{"compound": "TaNb3P4", "space_group": "C2, No. 5", "system": "+1.5% isotropic strain within the (001) plane", "method": "PET-OMat-S (machine-learned potential)", "volume per atom [Å3/atom]": 16}